crystal & case & theory & net spin on the atom (in its Voronoi cell) [electrons] \\
\hline
baddeleyite-type HfO2 & Zr–W defect pair (Zr(Hf)–W(Hf)), charge 0, spin 1, about C1 symmetry, nucleus: W with 7 O at 2.02 to 2.20 Å, part of the defect and with the most spin & r²SCAN on HSE06 geometries & 1.470 \\
3C-SiC & Si-site Ni (Ni(Si)), 3C polytype, charge 0, spin 1, about Cs symmetry, nucleus: Ni with 4 C at 1.95 to 1.96 Å, part of the defect and with the most spin & DD-PBE0 on HSE06 geometries & 1.107 \\